At the rev-vdW-DF2 level, one palladium atom on an unsupported 1H-phase NbS2 monolayer with one sulfur vacancy on the upper side (adsorption geometry, approach from the underside) shows a q_Bader(Pd) of 0.08 e, a Hirshfeld magnetic moment of Pd of 0.00 μ_B, a spin moment of the whole cell (N↑ − N↓) of 0 μ_B, a closest Pd–S distance of 2.29 angstrom and a closest Pd–Nb distance of 2.80 angstrom.
According to scalar-relativistic r2SCAN, a single gas-phase pair of neutral Ga and Pb atoms (lowest electronic state found, interaction energy divided by the bare nuclear Coulomb repulsion) (remark: not checked against measurements) has a screening function at r = 0.35 Å of 0.0843, a screening function at r = 0.4 Å of 0.0664, a screening function at r = 0.45 Å of 0.0529, a screening function at r = 0.5 Å of 0.0420, a screening function at r = 0.6 Å of 0.0266 and a screening function at r = 0.7 Å of 0.0176.
At the r2SCAN meta-GGA level, the C-In pair (C_O–In_Hf) in monoclinic hafnium oxide (net charge 0, oxygen site of coordination number 3, defect symmetry C1) shows a carbon–oxygen bond distance in the defect center of 1.458 angstrom and a net μ_spin of 1 μ_B.
According to optB88-vdW//PBE0-D3(BJ), the gas-phase reaction Ru(C2H5)Cp(CO)2 → Ru(C2H5)Cp(CO) + CO (remark: the same calculation in ωB97M-V missed its lab check) has a 298 K enthalpy of reaction of 169.6 kJ mol⁻¹.
According to HSE06 on r2SCAN geometries, an In atom (neighbours O at 2.08, 2.13 and 2.15 Å; H at 2.19 Å; nearest metal Zn at 3.00 Å; 1.81 Å from the defect) with the most spin in its sphere at an O vacancy holding one H (charge 0; as H on metal; the missing O was bonded to 1 In, 1 Ga and 1 Zn; nearest metals In at 1.8 Å, Zn at 2.0 Å, Ga at 2.3 Å, In at 3.7 Å and Zn at 4.1 Å) in amorphous InGaZnO4 with a low mass density of 4.75 g cm⁻³ (remark: not checked against measurements; a learned potential made the glass; this method's Ga and In couplings were 30 to 70% too small in two measured radicals; the isotropic part lacks core polarization; this form is never the stable one in HSE06) has an isotropic part of the ¹¹⁵In hyperfine tensor of 4700 MHz, a principal value of A(¹¹⁵In) with the smallest magnitude of 4619 MHz, a second-strongest principal hyperfine coupling to the indium-115 nucleus of 4632 MHz and a largest-magnitude principal value of the ¹¹⁵In hyperfine tensor of 4847 MHz.
According to HSE06 on r2SCAN geometries, vacancy-mediated Si diffusion in niobium nitride (NbN) (P-6m2) (substitutional on the Nb site, paired with V_Nb) (remark: not checked against measurements; a hybrid on so coarse a k-mesh is unreliable in a metal; activation energies built on it missed their lab check) has a barrier to migration parallel to the (001) plane of 3.21 eV and a highest saddle-point energy for solute jumps, relative to the most stable solute–vacancy pair of 3.21 eV.
At the scalar-relativistic CCSD(T) level, a single gas-phase pair of neutral Rh and Hf atoms (head-on approach along the lowest potential curve found, at the stated c.m. energy) (remark: not checked against measurements) shows a closest-approach distance at 300 eV of 0.935 angstrom and a closest-approach distance at 1000 eV of 0.712 angstrom.
According to LAK on r2SCAN geometries, 3C-SiC (F-43m) with Sb on 3.7% of the C sites (1.8×10²¹ cm⁻³) (periodic array of neutral dopants, at the undoped r2SCAN lattice, no spin-orbit coupling) (remark: not checked against measurements) has a Fermi-surface band velocity as a fraction of the undoped band's, corrected for folding by the dopant superlattice of 1, an unfolded spectral weight at the Fermi wave vector kF of 77 %, a proportion of the band's wavefunction weight on Sb sites at E = EF of 5.7 % and a site-projected band weight at the Fermi surface (replaced atom, before doping) of 1.1 %.
At the transition-state theory on ωB97M-V//r2SCAN+rVV10 with a CCSD(T) cluster correction level, the etch step (*O)2Si(OH)2 + HF(g) → (*O)2SiF(OH) + H2O(g) (HF replacing OH) on α-quartz SiO2(0001) with 9.7 geminal silanols per nm² (1.44 nm² cell) (remark: r2SCAN+rVV10 missed its lab check on barriers) shows a log10(rate/s⁻¹) per free site, from the gas at 1 Torr and 25 °C of -11.4, a log10(rate/s⁻¹) per free site, from the gas at 1 Torr and 250 °C of -5.6, a log10(rate/s⁻¹) per free site, from the gas at 1 Torr and 600 °C of -2.5, a log10 k (k in s⁻¹) at 25 °C, starting from the adsorbed state of -8.1, a log10 k (k in s⁻¹) at 250 °C, starting from the adsorbed state of 0.7 and a log10 k (k in s⁻¹) at 600 °C, starting from the adsorbed state of 5.3.
According to HSE06 + one-dimensional multiphonon theory, As on a lattice site in diamond (carbon) (total spin moment of 0 μB in the +1 charge state and 1 μB in the 0 charge state) (remark: from an extrapolated curve; near or past the s-wave limit, so it only shows fast capture; such values missed their lab check badly, and real capture can be far faster) has a direct multiphonon electron capture cross-section at 300 K, charge state +1 of 1.7e-13 cm², a direct multiphonon electron capture cross-section at 150 K, charge state +1 of 3e-13 cm², a direct multiphonon electron capture cross-section at 450 K, charge state +1 of 1.3e-13 cm², a nonradiative electron capture coefficient at 300 K, direct multiphonon emission, for a center initially in charge state +1 of 2.8e-06 cm³/s and an apparent activation energy for thermally activated electron capture, from σn(T) near 300 K, capture at charge +1 of -0.02 eV.
According to B3LYP-D4/C-PCM with no outer waters, Mo(OH)(H2O)5²⁺ (aq) (six-coordinate octahedral, total spin 3/2) has a d(Mo–OH) of 1.993 angstrom, a shortest Mo–Ow bond distance of 2.157 angstrom and a Mo–H2O bond length (max) of 2.222 angstrom.
At the rev-vdW-DF2 level, Hdmap adsorbed on Ni/Si-terminated NiSi(111) (Hdmap: 1-dimethylamino-2-propanol) shows a change in zero-point energy upon adsorption of 0.05 eV, a sum of net atomic Bader charges over the adsorbate of -0.03 e, a ΔWF on adsorption, 1.16 nm² per adsorbate of -1.08 eV and a highest-frequency harmonic mode of the adsorbate of 3673 cm^-1.
At the HSE06 hybrid DFT level, Y-doped wurtzite GaN with Y on 4.17% of cation sites (zero pressure, one Ga46Y2N48 SQS, single-domain state) (remark: the same calculation in r2SCAN+rVV10 missed its lab check) shows a d33 of 3.4 pm/V, a d31 of -1.7 pm/V, a d15 of -3.3 pm/V and an effective d33,f of a film clamped by its substrate, along c of 2.46 pm/V.
According to rev-vdW-DF2//r2SCAN+rVV10, initially bare Ge(100), with buckled dimers (p(2×2)), after adsorbing 9.4 H per nm² (1.28 nm² cell) (remark: a rebuilt layer, which a real surface needn't reach; r2SCAN+rVV10 missed its lab check on level shifts) has an E_vac(modified) − E_vac(unmodified), each relative to the potential deep in the slab of -0.06 eV.
At the r2SCAN+rVV10//rev-vdW-DF2 level, the reaction AlH2(Cp)* → AlH(Cp)* + H* on Al/Rh-terminated RhAl(110) (remark: the same calculation in rev-vdW-DF2 missed its lab check) shows a forward barrier Ea,fwd, referenced to the adsorbed reactant of 0.05 eV and an ETS − E(gas-phase reactant) of -3.76 eV.
According to HSE06 hybrid DFT, wurtzite AlN with B on 20.8% of the cation sites (stress-free, one quasi-random Al38B10N48 cell) has a κ⊥ (static, perpendicular to c, fixed strain) of 8.57 and a κ33 (static, fixed strain) of 10.17.
According to DFT (PBEsol), Pr-doped, O-deficient tetragonal HfO2 (P42/nmc) with Pr on 6.25% of cation sites and compensating vacancies on 1.56% of O sites (cell and ions relaxed to zero stress, single Hf30Pr2O63 SQS cell) (remark: not checked against measurements; the tetragonal cell is distorted, and is tetragonal only on average) has a smallest of the three pseudocubic lattice parameters of 5.093 angstrom, an intermediate pseudo-cubic cell parameter of 5.095 angstrom and a longest pseudocubic lattice parameter of 5.176 angstrom.
According to rev-vdW-DF2, the reaction H2* + O* → OH* + H* on Ru(0001) (remark: not checked against measurements) has a reaction energy at infinite separation of the adsorbed species of 0.02 eV.
According to ωB97M-V//ωB97X-D3(BJ), the gas-phase ion-pair formation e⁻ + Nb(NtBu)Cl → NbCl⁻ + NtBu⁺ (rearranged) + e⁻ (remark: not checked against measurements; a ground state's spin is unsure) has a thermodynamic threshold energy at 0 K of 10.29 eV.
At the r2SCAN meta-GGA level, substitutional K on the Ta site in amorphous Ta4N5 (averaged over the different sites) (remark: not checked against measurements; a learned potential made the glass) shows an E_f of the substitutional defect relative to bulk K and bulk Ta of 2.15 eV.
At the r2SCAN-D4//ωB97X-D3(BJ) level, the reactant complex of the gas-phase protolysis Rh(Me-amd)(CO)2 + HCl → RhCl(CO)2 + HMe-amd (singlet; HMe-amd: N,N'-dimethylacetamidine, Me-amd: N,N'-dimethylacetamidinate) (remark: not checked against measurements) shows an enthalpy minus the summed enthalpies of the isolated reactants, all at 298 K of -35.2 kJ mol⁻¹.
According to vdW-DF2, HfCp2Me2 adsorbed on bare W(110) (coverage 0.88 per nm², reacted: split into HfC10H10 (on W) and 2 × CH3 (on W), 4 Hf-C bonds opened) (remark: the same calculation in r2SCAN+rVV10 missed its lab check; other products may be lower) has a ΔE_ads, reactive, from the gas phase (exothermic < 0) of -1.16 eV.
At the RPBE//rev-vdW-DF2 level, AlCl* -> Al* + Cl* on Al/Ni-terminated NiAl (110) (remark: this method puts whole depositions too far uphill) shows a reaction energy at infinite separation of the adsorbed species of 1.43 eV.
At the r2SCAN on PBEsol geometries level, C atoms dispersed at random in the lattice interstices of copper (Cu) (Fm-3m) (N_defects/N_sites = 12.0/100) shows a rough proportion of the projected density of states (PDOS) at the Fermi energy due to copper of 90 % and a rough proportion of the projected density of states (PDOS) at the Fermi energy due to carbon of 10 %.
At the r2SCAN+rVV10 + spin-orbit coupling level, F adatom on free-standing monolayer phosphorene (remark: such values missed their lab check) shows a (+/0) CTL above the VBM of 0.18 eV, a (+/0) CTL below the CBM of 0.85 eV, a charge-state transition energy E(+1/0) on the absolute vacuum scale of -5.01 eV, a (0/-) CTL above the VBM of 0.95 eV, a (0/-) CTL below the CBM of 0.08 eV and a charge-state transition energy E(0/-1) on the absolute vacuum scale of -4.25 eV.
According to r2SCAN+rVV10//rev-vdW-DF2, SiH3F adsorbed on the (10-12) facet of NbSi2 with Si as the terminating layer (remark: the same calculation in rev-vdW-DF2 missed its lab check; some starts fell apart, so it may be short-lived) has an adsorbate binding energy (negative = attractive) of -1.09 eV and a formation energy E_f with respect to gaseous HF, SiH4 and H2 of -2.24 eV.
According to rev-vdW-DF2, MoCl4 adsorbed on Mo(110) precovered with 10.7 NH per nm² (1.12 nm² cell) (remark: this method missed its lab check on clean surfaces; the layer rearranges into a higher form than its reference, and a lower one may exist; an adsorbed state may be short-lived; it may split as it lands) has an adsorption energy penalty vs. the clean surface (positive = weaker binding) of 3.26 eV.
At the r2SCAN+rVV10 level, the 180° polarization domain wall on (10-10) in wurtzite-structure BN (zigzag polarity-inversion boundary (IDB*), +2% strain along both axes perpendicular to the polar axis) (remark: not checked against measurements; small changes of the gap are unreliable) shows a theoretical bandgap energy (of a single domain, on the supercell's k-mesh) of 5.99 eV, a theoretical bandgap energy (with the walls, on the supercell's k-mesh) of 5.90 eV, a valence-band edge shift with respect to the single domain of 0.00 eV and a ΔEc relative to a single domain of -0.08 eV.
At the transition-state theory on RPBE//r2SCAN+rVV10 level, the etch step (*Si)2(*SiH)SiF + HF(g) + H2O(g) → (*Si)2SiF2 + *SiH2 + H2O(g) (HF breaking the Si-Si dimer bond, with H2O as the proton's relay; biaxially strained by -2%) on (100) silicon with a 2×1 dimer reconstruction and every dimer atom singly H-terminated (1.14 nm² supercell) (remark: r2SCAN+rVV10 missed its lab check on barriers) shows a log₁₀ of the surface reaction rate constant k (s⁻¹) from the adsorbed state at 25 °C of -13.2 and a log₁₀ of the surface reaction rate constant k (s⁻¹) from the adsorbed state at 250 °C of -2.8.
At the HSE06-D3(BJ)//r2SCAN+rVV10 level, the reaction Al* + 3 HCl(g) + TMEDA(g) → Al vacancy holding 3 H + AlCl3(TMEDA)(g) (TMEDA = tetramethylethylenediamine) at a top Al atom (originally bonded to 3 O) on amorphous Al2O3 with an unpassivated surface (surface unit cell of 1.11 nm²) (remark: not checked against measurements; one patch of a glass that a learned potential made) shows an overall reaction energy per atom removed of -3.86 eV.
According to r2SCAN meta-GGA, oxygen vacancy in amorphous In–Ga–Zn–O (In:Ga:Zn = 1:3:6) (154-atom cell, configuration 2) (remark: a learned potential made the glass; not checked against measurements; corrected for the glass's own relaxation) has a long-range migration barrier from the lowest-energy site, charge state +2 of 1.76 eV.
According to r2SCAN+rVV10//rev-vdW-DF2, SiIN(CH3)2(a) → SiN(CH3)2(a) + I(a) on the Si-terminated (112) face of the tetragonal polymorph of WSi2 (remark: the same calculation in rev-vdW-DF2 missed its lab check) has a forward barrier Ea,fwd, referenced to the adsorbed reactant of 0.11 eV.